Relaxed structures from a DFT study of Ti on Ga's site at the perfect basal screw dislocation in GaN (P63mc)

They can include metastable forms and reference structures, such as a clean host or a free molecule. Learned potentials proposed many of the starting structures, and made any amorphous part.

The defect in the dipole's cell (Ga287N288Ti), relaxed in r2SCAN:
576
Lattice="16.6421 -15.5336 1.5917 16.5744 15.5336 -1.592 0 0 12.7345" pbc="T T T"
N 23.269 7.442 -0.687
Ga 10.351 8.082 -0.627
N 12.204 7.448 -0.476
Ga 21.44 8.093 -0.517
N 21.435 10.043 -0.496
Ga 12.201 10.674 -0.488
N 21.431 4.877 -0.406
Ga 12.21 5.494 -0.416
N 17.73 7.465 -0.408
Ti 15.898 8.064 -0.398
N 15.9 9.991 -0.401
Ga 17.767 10.686 -0.398
N 15.905 4.878 -0.31
Ga 17.754 5.477 -0.32
N 17.731 12.622 -0.323
Ga 15.896 13.269 -0.297
N 12.202 2.265 -0.182
Ga 21.408 2.923 -0.245
N 17.724 2.282 -0.135
Ga 15.892 2.906 -0.144
N 15.928 -0.313 0.137
Ga 17.758 0.327 0.113
N 21.447 -0.319 0.204
Ga 12.237 0.315 0.18
N 3.857 2.274 0.208
Ga 29.744 2.914 0.195
N 17.768 -2.899 0.324
Ga 15.929 -2.266 0.299
Ga 23.256 0.35 0.279
N 26.004 2.247 0.35
N 12.245 -2.916 0.389
Ga 21.463 -2.271 0.419
N 10.428 -0.324 0.376
Ga 10.412 -2.269 0.532
N 23.299 -2.894 0.63
Ga 7.605 2.902 0.561
N 7.611 4.853 0.612
Ga 26.055 5.489 0.628
N 10.404 -5.499 0.652
Ga 23.307 -4.848 0.656
N 27.012 -5.501 0.94
Ga 6.705 -4.848 0.937
Ga 24.206 8.085 0.883
N 6.689 -2.895 0.963
Ga 24.222 2.901 1.032
N 24.223 4.853 0.982
Ga 9.437 5.487 0.966
N 9.43 7.441 0.953
Ga 27.018 -2.266 1.061
N 20.502 7.459 1.09
Ga 13.1 8.093 1.127
N 13.136 10.033 1.11
Ga 20.515 10.683 1.114
N 28.855 -2.919 1.204
Ga 4.856 -2.268 1.174
N 27.04 -0.325 1.216
N 9.39 2.248 1.245
N 13.145 4.863 1.2
Ga 20.511 5.507 1.188
N 14.98 7.458 1.188
Ga 18.685 8.1 1.202
N 18.665 10.042 1.187
Ga 14.961 10.681 1.215
Ga 6.643 0.351 1.317
N 18.667 4.876 1.277
Ga 14.975 5.471 1.28
N 14.976 12.617 1.276
Ga 18.66 13.271 1.28
N 4.835 -0.32 1.391
Ga 28.849 0.319 1.413
N 20.47 2.276 1.387
Ga 13.129 2.906 1.401
Ga 18.65 2.916 1.437
N 32.536 -0.322 1.457
Ga 1.148 0.332 1.482
N 14.967 2.277 1.463
N 15.003 -13.264 1.725
N 18.686 -0.313 1.73
Ga 14.999 0.321 1.712
Ga 20.513 0.337 1.747
Ga 18.678 -12.61 1.752
N 13.175 -0.32 1.787
N 28.815 2.261 1.777
Ga 4.792 2.926 1.84
N 18.696 -10.661 1.912
Ga 15.016 -10.028 1.921
N 15.008 -2.906 1.907
Ga 18.693 -2.266 1.908
Ga 26.988 2.907 1.944
N 13.182 -10.674 1.987
Ga 20.533 -10.02 1.999
N 15.009 -8.079 1.993
Ga 18.694 -7.437 2.009
N 18.697 -5.486 1.999
Ga 15.009 -4.857 1.993
N 20.53 -2.901 2.012
Ga 13.169 -2.272 1.955
N 24.297 -0.313 2.022
Ga 9.442 0.317 1.959
N 6.587 2.242 2.025
N 20.533 -8.071 2.096
Ga 13.169 -7.446 2.061
N 13.172 -5.497 2.075
Ga 20.538 -4.853 2.072
N 9.466 -8.091 2.233
N 9.462 -2.907 2.165
Ga 24.248 -2.256 2.233
N 26.999 4.851 2.18
Ga 6.66 5.489 2.194
Ga 24.23 -7.449 2.303
N 24.242 -5.494 2.27
Ga 9.473 -4.857 2.257
N 7.634 -5.494 2.507
Ga 26.076 -4.856 2.52
Ga 7.64 -2.256 2.545
N 23.27 7.442 2.496
N 26.073 -2.908 2.611
N 10.386 4.85 2.598
Ga 23.277 5.487 2.584
Ga 10.356 8.082 2.56
N 12.206 7.448 2.71
Ga 21.44 8.091 2.671
N 21.435 10.042 2.689
Ga 12.202 10.672 2.702
N 3.919 -2.903 2.765
Ga 29.775 -2.269 2.822
N 7.685 -0.313 2.756
Ga 26.054 0.321 2.817
N 23.2 2.241 2.753
Ga 10.372 2.904 2.835
N 21.432 4.876 2.778
Ga 12.212 5.494 2.772
N 17.739 7.456 2.777
Ga 15.91 8.096 2.816
N 15.901 10.038 2.784
Ga 17.743 10.686 2.792
Ga 21.407 2.923 2.94
N 15.906 4.868 2.875
Ga 17.745 5.502 2.867
N 17.734 12.63 2.861
Ga 15.897 13.27 2.889
N 2.075 -0.318 3.047
N 29.786 -0.325 2.989
Ga 3.901 0.341 3.032
N 12.202 2.264 3.002
N 17.724 2.277 3.049
Ga 15.893 2.908 3.043
Ga 31.608 0.326 3.067
N 17.756 -13.259 3.322
Ga 15.926 -12.615 3.332
N 15.928 -0.315 3.32
Ga 17.758 0.326 3.297
N 21.447 -0.319 3.387
Ga 12.238 0.315 3.364
N 3.857 2.274 3.392
Ga 29.744 2.914 3.379
N 15.938 -10.668 3.499
Ga 17.773 -10.023 3.51
N 17.768 -2.9 3.508
Ga 15.929 -2.267 3.483
Ga 23.256 0.35 3.463
N 26.004 2.247 3.533
N 21.461 -10.657 3.593
Ga 12.255 -10.033 3.602
N 17.771 -8.074 3.594
Ga 15.931 -7.44 3.584
N 15.934 -5.49 3.587
Ga 17.772 -4.852 3.582
N 12.245 -2.917 3.573
Ga 21.463 -2.271 3.603
N 10.428 -0.324 3.56
N 12.241 -8.083 3.66
Ga 21.463 -7.441 3.702
N 21.469 -5.489 3.681
Ga 12.244 -4.865 3.672
Ga 10.412 -2.269 3.716
Ga 7.606 2.902 3.745
Ga 10.401 -7.451 3.811
N 10.404 -5.499 3.836
Ga 23.307 -4.848 3.84
N 23.3 -2.894 3.814
N 7.611 4.853 3.796
Ga 26.055 5.489 3.812
N 23.301 -8.09 3.873
N 27.013 -5.501 4.124
Ga 6.704 -4.848 4.122
N 6.688 -2.895 4.147
Ga 9.438 5.487 4.15
N 9.43 7.441 4.136
Ga 24.206 8.084 4.067
Ga 27.019 -2.267 4.245
Ga 24.222 2.901 4.216
N 24.223 4.852 4.166
N 20.501 7.459 4.274
Ga 13.129 8.088 4.311
N 13.138 10.034 4.293
Ga 20.508 10.681 4.298
N 28.856 -2.919 4.387
Ga 4.855 -2.269 4.359
N 27.04 -0.325 4.399
N 9.39 2.248 4.428
N 13.146 4.859 4.383
Ga 20.506 5.509 4.372
N 14.972 7.45 4.378
Ga 18.669 8.095 4.368
N 18.664 10.043 4.37
Ga 14.971 10.68 4.382
Ga 6.643 0.351 4.5
N 18.666 4.872 4.459
Ga 14.978 5.497 4.455
N 14.975 12.624 4.462
Ga 18.66 13.271 4.463
N 4.835 -0.32 4.574
N 32.536 -0.319 4.64
Ga 28.849 0.319 4.597
N 14.967 2.272 4.646
N 20.47 2.275 4.57
Ga 13.132 2.908 4.584
Ga 18.649 2.918 4.62
Ga 1.148 0.331 4.665
N 15.003 -13.263 4.908
Ga 18.678 -12.61 4.936
N 18.686 -0.314 4.914
Ga 14.999 0.32 4.895
Ga 20.512 0.337 4.931
N 13.175 -0.322 4.971
N 28.815 2.262 4.961
Ga 4.792 2.926 5.024
N 18.696 -10.661 5.096
Ga 15.016 -10.029 5.105
N 15.008 -2.907 5.09
Ga 13.169 -2.272 5.138
Ga 18.693 -2.266 5.092
Ga 9.442 0.317 5.143
Ga 26.988 2.907 5.127
N 13.182 -10.674 5.17
Ga 20.533 -10.02 5.183
N 15.009 -8.079 5.176
Ga 13.169 -7.446 5.244
Ga 18.694 -7.437 5.192
N 18.697 -5.486 5.183
Ga 15.009 -4.857 5.177
N 20.53 -2.901 5.195
N 24.297 -0.314 5.206
N 6.587 2.242 5.209
N 20.533 -8.072 5.279
N 13.172 -5.497 5.258
Ga 20.538 -4.854 5.256
N 9.462 -2.907 5.349
N 9.466 -8.091 5.417
Ga 9.473 -4.857 5.441
Ga 24.248 -2.256 5.416
N 26.999 4.851 5.363
Ga 6.66 5.489 5.377
Ga 24.232 -7.449 5.486
N 24.242 -5.494 5.453
N 7.634 -5.495 5.691
Ga 26.077 -4.856 5.703
Ga 7.64 -2.256 5.728
N 23.27 7.442 5.68
Ga 10.361 8.082 5.741
N 26.073 -2.908 5.795
N 10.387 4.85 5.781
Ga 23.276 5.487 5.768
N 3.92 -2.903 5.949
N 7.685 -0.314 5.94
N 23.2 2.241 5.936
N 12.206 7.448 5.892
Ga 21.437 8.091 5.851
N 21.435 10.043 5.872
Ga 12.206 10.671 5.88
Ga 29.777 -2.268 6.007
Ga 26.055 0.32 6
Ga 10.373 2.904 6.018
N 21.431 4.876 5.961
Ga 12.214 5.496 5.951
Ga 17.742 5.504 6.045
N 17.736 7.456 5.96
Ga 15.9 8.092 5.969
N 15.901 10.039 5.966
Ga 17.74 10.683 5.97
N 17.734 12.63 6.045
Ga 21.407 2.923 6.122
N 15.905 4.865 6.055
Ga 15.897 13.27 6.07
N 2.075 -0.316 6.231
N 29.785 -0.323 6.173
Ga 3.901 0.341 6.216
N 12.203 2.263 6.185
N 17.724 2.275 6.232
Ga 15.893 2.911 6.223
Ga 31.608 0.325 6.25
N 17.756 -13.259 6.506
Ga 15.926 -12.616 6.515
N 15.928 -0.316 6.504
Ga 12.237 0.315 6.547
Ga 17.757 0.326 6.48
N 21.447 -0.32 6.571
Ga 23.255 0.35 6.646
N 3.858 2.275 6.576
Ga 29.744 2.914 6.562
N 15.938 -10.668 6.683
Ga 17.773 -10.023 6.694
N 17.769 -2.901 6.691
Ga 15.929 -2.268 6.666
N 10.428 -0.325 6.743
N 26.004 2.247 6.717
N 21.461 -10.657 6.776
Ga 12.255 -10.033 6.786
N 12.241 -8.083 6.843
N 17.771 -8.074 6.777
Ga 15.931 -7.44 6.768
N 15.934 -5.49 6.77
Ga 17.772 -4.852 6.766
N 12.245 -2.917 6.757
Ga 21.463 -2.271 6.787
Ga 21.463 -7.441 6.886
N 21.469 -5.489 6.864
Ga 12.244 -4.865 6.856
Ga 10.411 -2.269 6.899
Ga 7.606 2.902 6.928
Ga 10.401 -7.451 6.995
N 10.404 -5.499 7.02
Ga 23.307 -4.848 7.023
N 23.3 -2.894 6.997
N 7.611 4.853 6.979
Ga 26.054 5.49 6.995
N 23.301 -8.091 7.056
Ga 24.206 8.085 7.25
N 27.013 -5.501 7.307
Ga 6.703 -4.848 7.305
N 6.689 -2.895 7.33
N 24.223 4.852 7.349
Ga 9.438 5.487 7.331
N 9.43 7.441 7.318
Ga 27.02 -2.267 7.428
Ga 24.222 2.901 7.399
Ga 4.855 -2.269 7.542
N 20.501 7.46 7.457
Ga 13.129 8.088 7.488
Ga 18.669 8.095 7.538
N 13.138 10.034 7.477
Ga 20.508 10.681 7.479
N 28.855 -2.919 7.571
N 27.04 -0.325 7.583
N 9.391 2.247 7.612
N 13.146 4.859 7.566
N 18.665 4.872 7.642
Ga 14.977 5.497 7.629
Ga 20.506 5.51 7.553
N 14.972 7.451 7.56
N 18.664 10.044 7.553
Ga 14.971 10.68 7.553
N 14.975 12.624 7.647
Ga 18.66 13.271 7.643
Ga 6.643 0.351 7.684
N 4.835 -0.32 7.758
N 32.536 -0.318 7.824
Ga 1.148 0.332 7.849
Ga 28.848 0.32 7.78
N 14.968 2.273 7.829
N 20.47 2.275 7.754
Ga 13.132 2.908 7.766
Ga 18.65 2.918 7.8
N 15.003 -13.263 8.092
Ga 18.678 -12.61 8.12
N 18.686 -0.314 8.098
Ga 14.998 0.32 8.078
Ga 20.512 0.337 8.114
N 28.815 2.262 8.145
N 13.175 -0.321 8.154
Ga 4.792 2.927 8.207
N 18.696 -10.661 8.28
Ga 15.016 -10.029 8.288
N 15.008 -2.906 8.274
Ga 13.169 -2.272 8.322
Ga 18.693 -2.266 8.275
Ga 9.442 0.317 8.326
Ga 26.987 2.907 8.311
N 13.182 -10.674 8.354
Ga 20.533 -10.02 8.367
N 15.009 -8.079 8.36
Ga 13.169 -7.446 8.428
Ga 18.694 -7.437 8.376
N 13.172 -5.497 8.442
N 18.697 -5.486 8.367
Ga 15.009 -4.857 8.361
Ga 20.538 -4.854 8.44
N 20.53 -2.901 8.379
N 24.297 -0.313 8.389
N 6.587 2.242 8.393
N 20.533 -8.071 8.463
N 9.462 -2.907 8.532
N 26.998 4.851 8.547
N 9.466 -8.091 8.601
N 24.242 -5.494 8.637
Ga 9.473 -4.857 8.625
Ga 24.248 -2.256 8.6
Ga 6.66 5.489 8.561
Ga 24.232 -7.449 8.669
N 7.634 -5.494 8.874
Ga 26.077 -4.856 8.885
Ga 7.64 -2.256 8.912
N 23.27 7.442 8.864
Ga 10.355 8.083 8.922
N 26.073 -2.908 8.979
N 10.386 4.85 8.965
Ga 23.277 5.487 8.951
Ga 21.44 8.092 9.03
N 3.92 -2.903 9.133
N 7.685 -0.314 9.123
N 23.2 2.242 9.12
N 21.431 4.876 9.144
Ga 12.212 5.494 9.13
N 12.205 7.447 9.073
N 17.738 7.458 9.142
Ga 15.908 8.099 9.123
N 15.901 10.04 9.148
N 21.435 10.043 9.055
Ga 12.202 10.673 9.057
Ga 17.743 10.687 9.148
Ga 29.777 -2.268 9.189
Ga 26.054 0.32 9.184
Ga 10.372 2.904 9.201
N 15.905 4.869 9.238
Ga 17.744 5.503 9.224
N 17.734 12.63 9.229
Ga 21.408 2.923 9.304
Ga 15.897 13.269 9.252
N 2.075 -0.316 9.415
N 29.785 -0.324 9.356
Ga 3.901 0.341 9.399
Ga 31.608 0.325 9.434
N 12.203 2.264 9.368
N 17.724 2.278 9.415
Ga 15.893 2.909 9.403
N 17.756 -13.259 9.69
Ga 15.926 -12.616 9.699
N 15.928 -0.314 9.688
Ga 12.237 0.315 9.73
Ga 17.757 0.327 9.663
Ga 29.744 2.914 9.746
Ga 15.929 -2.267 9.85
N 21.447 -0.319 9.755
Ga 23.255 0.35 9.83
N 3.858 2.275 9.759
N 15.938 -10.668 9.867
Ga 17.773 -10.023 9.877
Ga 17.772 -4.852 9.95
N 12.245 -2.917 9.94
N 17.768 -2.9 9.875
N 10.428 -0.324 9.927
N 26.004 2.247 9.901
N 21.461 -10.656 9.96
Ga 12.255 -10.033 9.969
N 12.241 -8.083 10.027
N 17.771 -8.074 9.961
Ga 15.931 -7.44 9.952
N 15.934 -5.49 9.954
N 21.469 -5.489 10.048
Ga 12.244 -4.865 10.039
Ga 21.463 -2.271 9.97
Ga 21.463 -7.441 10.069
Ga 10.411 -2.269 10.082
Ga 7.605 2.902 10.112
N 23.301 -8.09 10.24
Ga 10.401 -7.45 10.179
N 10.404 -5.499 10.203
Ga 23.307 -4.848 10.206
N 23.3 -2.894 10.181
N 7.61 4.853 10.163
Ga 26.055 5.49 10.179
Ga 24.206 8.085 10.434
N 27.012 -5.501 10.491
Ga 6.704 -4.848 10.488
N 6.689 -2.895 10.514
N 24.223 4.853 10.532
Ga 9.437 5.487 10.515
N 9.429 7.441 10.502
Ga 27.019 -2.267 10.612
Ga 24.222 2.901 10.583
N 20.504 7.459 10.642
Ga 4.855 -2.268 10.724
Ga 20.51 5.508 10.737
Ga 13.099 8.092 10.667
Ga 18.685 8.102 10.703
N 13.136 10.032 10.66
N 18.665 10.044 10.735
Ga 14.961 10.681 10.72
Ga 20.515 10.684 10.662
N 28.856 -2.919 10.755
N 27.04 -0.325 10.767
N 9.391 2.248 10.796
N 13.144 4.863 10.75
N 18.665 4.877 10.825
Ga 14.974 5.471 10.81
N 14.977 7.461 10.753
N 14.977 12.614 10.833
Ga 18.66 13.271 10.826
N 4.835 -0.32 10.942
Ga 6.643 0.351 10.868
N 20.47 2.276 10.937
N 32.535 -0.321 11.009
Ga 1.148 0.331 11.033
Ga 28.849 0.319 10.963
N 14.968 2.278 11.013
Ga 13.129 2.906 10.95
Ga 18.651 2.916 10.983
N 15.003 -13.264 11.276
Ga 18.678 -12.61 11.303
N 13.175 -0.32 11.338
N 18.686 -0.312 11.282
Ga 14.998 0.321 11.261
Ga 20.513 0.337 11.298
N 28.815 2.262 11.329
Ga 4.792 2.926 11.391
N 13.182 -10.674 11.537
N 18.696 -10.661 11.463
Ga 15.016 -10.029 11.472
N 15.009 -8.079 11.544
Ga 15.009 -4.857 11.544
N 15.008 -2.906 11.458
Ga 13.169 -2.272 11.505
Ga 18.693 -2.265 11.459
Ga 9.442 0.317 11.51
Ga 26.988 2.907 11.495
Ga 20.533 -10.02 11.55
N 20.533 -8.071 11.646
Ga 13.169 -7.446 11.612
Ga 18.694 -7.437 11.56
N 13.172 -5.497 11.626
N 18.697 -5.486 11.55
Ga 20.538 -4.853 11.623
N 20.53 -2.9 11.562
N 24.297 -0.313 11.573
N 6.587 2.242 11.576
N 9.462 -2.907 11.716
N 26.998 4.851 11.73
Ga 6.66 5.489 11.744
N 9.466 -8.091 11.785
N 24.242 -5.494 11.821
Ga 9.473 -4.857 11.808
Ga 24.248 -2.256 11.783
Ga 24.231 -7.449 11.853
N 7.634 -5.494 12.058
Ga 26.076 -4.856 12.069
Ga 7.64 -2.256 12.095
N 10.386 4.85 12.149
Ga 23.278 5.487 12.135
N 26.073 -2.908 12.162
N 3.92 -2.903 12.317
N 7.685 -0.313 12.307
N 23.2 2.242 12.304
Ga 29.775 -2.269 12.373
Ga 26.054 0.321 12.367
Ga 10.371 2.904 12.385
N 29.786 -0.326 12.54
N 2.075 -0.318 12.6
Ga 3.901 0.341 12.583
Ga 31.608 0.325 12.618
N 17.756 -13.26 12.873
Ga 15.926 -12.616 12.882
N 15.938 -10.668 13.05
N 21.461 -10.657 13.144
Ga 17.773 -10.023 13.061
N 17.771 -8.074 13.145
Ga 15.931 -7.44 13.135
N 15.934 -5.49 13.138
Ga 17.772 -4.852 13.133
Ga 12.255 -10.033 13.153
N 12.241 -8.083 13.211
N 21.469 -5.489 13.232
Ga 12.244 -4.864 13.223
Ga 21.463 -7.441 13.253
N 23.301 -8.09 13.424
Ga 10.401 -7.45 13.362
